Simulation summary

Crystal & Space group & Case & Method & Remark & Formation energy [eV] \\
\hline
InAl3O6 & R3, no. 146 & Va_O^0 (3-fold site), 40-atom cell, from the pure elements & PBE & - & 6.1 \\
Y2PCl3 & P4/mmm, no. 123 & Cl_i^0, 24-atom cell, from the pure elements & r²SCAN & - & -0.2 \\
GeBiSbS4 & R3m, no. 160 & Sb_Ge^0, 28-atom cell, from the pure elements & vdW-DF-C09 & doubtful: it includes the strain energy of another functional's geometry & 0.3 \\
Li2FeNiO4 & I-4m2, no. 119 & Va_Li^0 (site 1 of 2), 32-atom cell, from the pure elements & PBE & doubtful: it includes the strain energy of another functional's geometry & 2.8 \\
SnGe2SiO8 & Imm2, no. 44 & Va_Ge^0 (site 2 of 2), 36-atom cell, from the pure elements & r²SCAN & - & 11.6 \\
YTi2Ga4 & I4/mmm, no. 139 & Ti_Ga^0, 28-atom cell, from the pure elements & LDA & - & 1.2 \\
NbMo3CN3 & P3m1, no. 156 & Nb_Mo^0 (site 1 of 3), 32-atom cell, from the pure elements & PET-OMat-S (machine-learned potential) & - & -1.4 \\
Zr5Al2C3 & C2/m, no. 12 & Va_C^0 (site 1 of 2), 30-atom cell, from the pure elements & PBEsol & - & 2.6 \\
Pb3Si2C & I-4m2 & neutral Si vacancy, 30-atom cell, from the pure elements & PBE & doubtful: it includes the strain energy of another functional's geometry & -1.1 \\
Al3PAs2 & Cm, no. 8 & Va_Al^0 (site 4 of 6), 36-atom cell, from the pure elements & PET-OMat-S (machine-learned potential) & - & 4.3 \\
ZrS2 & P21/c, no. 14 & Cu_i^0, 24-atom cell, S-rich & SevenNet-0 (machine-learned potential) & - & -0.2 \\
MgZrInC & P-6m2, no. 187 & Mg_In^0 (next to 6 In and 6 Zr), 32-atom cell, from the pure elements & PBEsol & - & 1.0 \\
Ga2AlAs3 & P21, no. 4 & Va_Al^0, 24-atom cell, from the pure elements & WC & doubtful: it includes the strain energy of another functional's geometry & 3.6 \\
Ge2Si3O10 & C2, no. 5 & Va_Ge^0, 30-atom cell, from the pure elements & PBE & doubtful & 9.3 \\
In2AlP2As & P3m1, no. 156 & Al_As^0, 24-atom cell, from the pure elements & PBEsol & doubtful: it includes the strain energy of another functional's geometry & 1.8 \\
InB5Al2N8 & I-4m2, no. 119 & In_Al^0, 32-atom cell, from the pure elements & PET-OMat-S+D3(BJ) (machine-learned potential) & - & 4.9 \\